First-principles data

In the lab, MoS2 (P63/mmc) shows an electron mass of 0.85 m_e (approximate, electron-doped surface layer, density of order 1e13 cm-2, ARPES). 3R-MoS2 (space group R3m) (+2.4% uniaxial strain along [11-20], other dimensions held) was studied in r2SCAN+rVV10 (remark: doubtful), where its CBM effective mass equals 0.62 mₑ. rhombohedral TaWCN (space group R3m, No. 160) was studied in PBE, where its atomic volume equals 10.8 A^3/atom. trigonal MgGeN2 (space group P3m1, No. 156) was studied in r2SCAN+D3(BJ), where its atomic volume equals 11.8 A^3/atom. monoclinic ordered Sn0.5Si0.5O2 (space group Cc, No. 9) was studied in r2SCAN, where its theoretical energy gap equals 3.38 eV. Within PBEsol, Zr2AgCuSi4 (space group P-4m2) is found to have an E_form of -0.52 eV per atom. Within r2SCAN+D3(BJ), trigonal In2Al2N3Sb (space group P3m1, No. 156) (-1% equibiaxial strain in (0001)) is found to have a cell parameter a of 3.179 Å, a lattice parameter c of 14.71 Å, a mass per unit volume of 5.772 g/cc, a nearest-neighbor distance averaged over all atoms of 2.065 Å, a minimum distance from In to its nearest neighbors of 2.057 Å and a first-shell In bond distance (max.) of 2.234 Å. Within SCAN, KLiBi2O6 (space group R32) (-2% uniaxial strain along [1-100]) is found to have a theoretical energy gap of 0.32 eV. Within Stillinger-Weber (force field), orthorhombic ordered Cd0.2Hg0.4Zn0.4Te (space group Imm2, No. 44) (uniaxially strained by +1.5% along [100]) (remark: without LO-TO splitting) is found to have an ω_max(Γ) of 266 cm⁻¹. A sheet of Bi2Sb4Se3Te6 (+2% biaxial strain in its plane) was studied in PBE, where its VBM depth below vacuum equals 5.24 eV. Within PBE+D3(BJ), monoclinic ordered Ge1.5Si1.5N4 (space group C2, No. 5) is found to have a theoretical minimum direct band gap of 2.953 eV. orthorhombic BaPbSn2O6 (space group Imm2, No. 44) was studied in HSE06@PBE, where its theoretical minimum direct band gap equals 3.230 eV. hexagonal ordered W0.5Mo0.5S2 (space group P-6m2, No. 187) (+2% equibiaxial strain in (0001)) was studied in r2SCAN+rVV10, where its atomic volume equals 18.6 A^3/atom.